[LAK on r²SCAN geometries] amorphous In-Ga-Zn oxide (In:Ga:Zn = 3:1:1), In atom (bonded to 5 O at 2.09 to 2.17 Å) (the higher in coupling of 2 such), defect-free, quenched sample 8 (remark: such values missed their lab check, which had only other elements; a learned potential made the glass): ¹¹⁵In nuclear quadrupole coupling constant (C_Q) = 234 MHz
[r²SCAN with semicore states] amorphous indium-zinc oxide (5:1 In:Zn), In atom (bonded to 6 O at 2.10 to 2.42 Å), no defects, quench #3 (remark: such values missed their lab check, which had only other elements; a learned potential made the glass; the sign means little, as η is near 1): ¹¹⁵In nuclear quadrupole coupling constant (C_Q) = 120 MHz
[r²SCAN with semicore states] amorphous In-Ga oxide (In:Ga = 3:1), In atom (bonded to 6 O at 2.16 to 2.27 Å), defect-free, quenched sample 8 (remark: such values missed their lab check, which had only other elements; a learned potential made the glass): ¹¹⁵In nuclear quadrupole coupling constant (C_Q) = 122 MHz
[HSE06 on r²SCAN geometries] amorphous multicomponent oxide with In, Ga and Zn cations in a mole ratio of 4:1:1, In atom (bonded to 4 O; to 5 O without the defect; 2.64 Å from the defect) at an O vacancy (charge +2; the missing O was bonded to 4 In; nearest metals In at 2.2 Å, In at 2.5 Å, In at 2.5 Å, In at 2.6 Å and In at 3.1 Å) (remark: such values missed their lab check, which had only other elements; a learned potential made the glass): ¹¹⁵In nuclear quadrupole coupling constant (C_Q) = -298 MHz
[LAK on r²SCAN geometries] amorphous indium-gallium oxide (2:1 In:Ga), In atom (bonded to 6 O; 3.16 Å from the defect) at interstitial H (charge -1; as H on metal; nearest metals In at 1.8 Å, In at 2.3 Å, Ga at 2.5 Å, In at 3.2 Å and Ga at 3.5 Å) (remark: such values missed their lab check, which had only other elements; a learned potential made the glass; usually not the lowest form at this charge): ¹¹⁵In nuclear quadrupole coupling constant (C_Q) = 215 MHz
[HSE06 on r²SCAN geometries] amorphous multicomponent oxide with In, Ga and Zn cations in a mole ratio of 3:2:1, In atom (with a share of the trapped electrons; neighbours O at 2.13, 2.13 and 2.18 Å; nearest metal Zn at 3.04 Å; 1.7 Å from the defect) at an O vacancy (charge 0; the missing O was bonded to 2 In, 1 Ga and 1 Zn; nearest metals In at 1.7 Å, Ga at 1.8 Å, Zn at 2.2 Å, In at 2.4 Å and In at 3.4 Å) (remark: such values missed their lab check, which had only other elements; a learned potential made the glass): ¹¹⁵In nuclear quadrupole coupling constant (C_Q) = 407 MHz, electric-field-gradient (EFG) asymmetry η = 0.15
[HSE06 on r²SCAN geometries] amorphous indium-gallium oxide (1:2 In:Ga), In atom (bonded to 6 O; to 5 O without the defect; 3.99 Å from the defect) at an O vacancy holding one H (charge -1; as H on metal; the missing O was bonded to 3 In and 1 Ga; nearest metals Ga at 1.8 Å, In at 2.2 Å, In at 2.4 Å, In at 2.7 Å and Ga at 2.8 Å) (remark: such values missed their lab check, which had only other elements; a learned potential made the glass; metals trap two of the electrons, and in HSE06 such forms are almost never as stable as charge +1; includes a lasting rearrangement of the glass): ¹¹⁵In nuclear quadrupole coupling constant (C_Q) = 81 MHz